First-principles data

We ran LDA on tetragonal CrTiZrN3 (space group I4mm) and found that its net moment is 0.39 μB per atom.
When SrNiF4 (space group Cmc21) is calculated with r²SCAN+rVV10 (remark: not the ground state), the net moment is 0.33 μB per atom.
We ran PBEsol on hexagonal Ti2Cu3Al (space group P63/mmc) and found that its net moment is 0.44 μB per atom.
We ran WC on 1T-Li2NiO2 and found that its net moment is 0.40 μB per atom.
We ran PBEsol on a (110) film of TiCoNiCu (thickness ≈ 8 Å, Ag substituted for the outermost Cu) and found that its net moment is 0.08 μB per atom.
We ran HSE06 on a monoclinic HfMnO4(010) slab (space group P2/c) (5.1 Å slab) (remark: not the ground state) and found that its net moment is 0.50 μB per atom.
We ran BLYP on tetragonal CoNi4 (space group I4/m) and found that its net moment is 0.80 μB per atom.
We ran PBEsol on a tetragonal RuRh2Co(110) slab (space group P4/mmm) (7.5 Å slab) and found that its net moment is 0.45 μB per atom.
When a sheet of AuCoF6 (space group P-1) (3 layers) is calculated with rMS-RPBEl, the net moment is 0.50 μB per atom.
We ran HISS on the (111) surface of CrIr3 (space group Pm-3m) (6.5 Å film) (remark: doubtful) and found that its net moment is 0.53 μB per atom.
We ran r2SCAN on the (110) surface of ErCu2In (space group Fm-3m) (4.6 Å film) and found that its net moment is 0.72 μB per atom.
We ran PBEsol on orthorhombic Fe12Ga3Ge (space group Imm2) and found that its net moment is 1.60 μB per atom.
We ran PBEsol on cubic BaSrCaRuO6 (space group F-43m) (remark: not the ground state) and found that its net moment is 0.19 μB per atom.
We ran HSE06 on a sheet of orthorhombic FeGeOSe (space group Pca21) (thickness of 2 layers) (remark: not the ground state) and found that its net moment is 1.00 μB per atom.
When a perovskite EuCrO3(100) slab (8.1 Å slab) is calculated with r2SCAN (remark: not the ground state), the net moment is 1.80 μB per atom.
We ran r2SCAN on tetragonal Ti4VGa3 (space group I4/mcm) (remark: doubtful) and found that its net moment is 0.25 μB per atom.
We ran HSE06 on tetragonal Fe3S (space group I-4) and found that its net moment is 2.09 μB per atom.
We ran HSE12s on a (010) film of Cu3GeO4 (ca. 11 Å thick, in the ordered crystal's own setting, outermost O sites occupied by S) and found that its net moment is 0.08 μB per atom.
We ran r²SCAN+rVV10 on the (110) surface of Ti5Mn4Co (space group P4/mmm) (4.2 Å film) (remark: doubtful) and found that its net moment is 0.58 μB per atom.
When rhombohedral KPrTe2 (space group R-3m) is calculated with PBEsol, the net moment is 0.50 μB per atom.
When Mn2Co3Al (space group Cmmm) is calculated with HSE06, the net moment is 1.72 μB per atom.
When the (100) surface of SrCo2Ga2 (space group P4/nmm) (10.4 Å film) is calculated with optB88-vdW, the net moment is 0.11 μB per atom.
We ran r2SCAN on trigonal MgCrF6 (space group P312) and found that its net moment is 0.25 μB per atom.
When a monoclinic FeF2(110) slab (space group C2/m) (6.5 Å slab) is calculated with HSE06 (remark: not the ground state), the net moment is 1.33 μB per atom.